HSE06 run on amorphous Si₀.₃₆₃₆N₀.₁₈₁₈O₀.₄₅₄₅, interstitial cobalt, ⟨…⟩ over sites (remark: this method missed its lab check in oxides; a learned potential made the glass; HSE06 spreads holes too much in silica; only 3 of 6 sites gave a value) finished: +1 → 0 charge transition level above the valence band top, atoms fixed in the relaxed structure of charge state +1 = 4.95 eV, vertical charge transition level below the CBM, charge +1 to 0 = 0.49 eV
r2SCAN+rVV10 run on amorphous Se₆₂As₂₀In₁₈ (remark: a learned potential made the glass) finished: isochoric specific heat capacity from harmonic phonons at 100 K = 0.214 J g⁻¹ K⁻¹, isochoric specific heat capacity from harmonic phonons at 150 K = 0.251 J g⁻¹ K⁻¹, isochoric specific heat capacity from harmonic phonons at 200 K = 0.268 J g⁻¹ K⁻¹, isochoric specific heat capacity from harmonic phonons at 250 K = 0.277 J g⁻¹ K⁻¹, isochoric specific heat capacity from harmonic phonons at 300 K = 0.282 J g⁻¹ K⁻¹, isochoric specific heat capacity from harmonic phonons at 400 K = 0.288 J g⁻¹ K⁻¹
r2SCAN+rVV10 run on amorphous Se₆₀Ge₂₄S₁₆ (remark: a learned potential made the glass; this method failed its lab check; its conductivities tend to be low) finished: thermal conductivity at 600 K from Allen-Feldman theory = 0.134 W/mK
r2SCAN with HSE06's shift run on amorphous Al₂O₃-TiO₂-HfO₂-SrO (33.1 mol% HfO₂, 18.3 mol% Al₂O₃ and 13 mol% SrO, balance TiO₂) (remark: a learned potential made the glass) finished: calculated band gap energy by the Tauc method = 4.405 eV, refractive index at 633 nm = 2.016
r2SCAN run on amorphous Al₂O₃-B₂O₃-Y₂O₃ (31 mol% B₂O₃ and 22 mol% Y₂O₃, balance Al₂O₃) (remark: a learned potential made the glass) finished: low-frequency dielectric constant = 9.104
HSE06 run on amorphous Ge₀.₃₃₃₃O₀.₆₆₆₇, substitutional niobium on the germanium site, ⟨…⟩ over sites (remark: this method failed its lab check; a learned potential made the glass) finished: (0/+) level relative to the valence band maximum = 4.47 eV, (0/+) level's depth below the conduction band minimum = 0.76 eV, (-/+) level relative to the valence band maximum = 4.61 eV, (-/+) level's depth below the conduction band minimum = 0.61 eV
r2SCAN+rVV10 run on amorphous ZrO₂-BaO (44 mol% BaO, balance ZrO₂) (remark: a learned potential made the glass; this method failed its lab check; its conductivities tend to be low) finished: thermal conductivity at 600 K from Allen-Feldman theory = 0.688 W/mK
r2SCAN+rVV10 run on amorphous Ga₂O₃-SnO₂-ZnO (27.3 mol% ZnO and 24.2 mol% Ga₂O₃, balance SnO₂) (remark: a learned potential made the glass; this method failed its lab check; its conductivities tend to be low) finished: Allen-Feldman thermal conductivity at 300 K = 0.833 W/mK, thermal diffusivity (300 K) = 0.320 mm²/s
r2SCAN+rVV10 run on amorphous ZrO₂-La₂O₃-Y₂O₃ (23.5 mol% La₂O₃ and 7.2 mol% Y₂O₃, balance ZrO₂) (remark: a learned potential made the glass) finished: density = 5.826 g cm⁻³, tensile modulus = 120.622 GPa, average cation coordination number = 6.597, average nearest-neighbor bond length = 2.294 Å, ΔE_form = -3.735 eV atom⁻¹
r2SCAN+rVV10 run on amorphous B₂O₃-SiO₂-MgO (29.2 mol% SiO₂ and 24.8 mol% MgO, balance B₂O₃) (remark: a learned potential made the glass) finished: longitudinal sound speed c_L = 5.00 km/s, transverse sound velocity = 2.93 km/s
r2SCAN+rVV10 run on amorphous In₂O₃-MgO-WO₃ (33.3 mol% In₂O₃ and 26.7 mol% WO₃, balance MgO) (remark: a learned potential made the glass) finished: isochoric specific heat capacity from harmonic phonons at 100 K = 0.172 J g⁻¹ K⁻¹, isochoric specific heat capacity from harmonic phonons at 150 K = 0.253 J g⁻¹ K⁻¹, isochoric specific heat capacity from harmonic phonons at 200 K = 0.315 J g⁻¹ K⁻¹, isochoric specific heat capacity from harmonic phonons at 250 K = 0.361 J g⁻¹ K⁻¹, isochoric specific heat capacity from harmonic phonons at 300 K = 0.394 J g⁻¹ K⁻¹, isochoric specific heat capacity from harmonic phonons at 400 K = 0.437 J g⁻¹ K⁻¹
r2SCAN+rVV10 run on amorphous C₀.₅₇H₀.₄₃ (ρ = 1.825 g/cm³) (remark: a learned potential made the glass; this method failed its lab check; its conductivities tend to be low) finished: thermal conductivity at 100 K from Allen-Feldman theory = 0.359 W/mK, thermal conductivity at 150 K from Allen-Feldman theory = 0.558 W/mK, thermal conductivity at 200 K from Allen-Feldman theory = 0.724 W/mK, thermal conductivity at 250 K from Allen-Feldman theory = 0.859 W/mK, thermal conductivity at 400 K from Allen-Feldman theory = 1.14 W/mK, thermal conductivity at 500 K from Allen-Feldman theory = 1.25 W/mK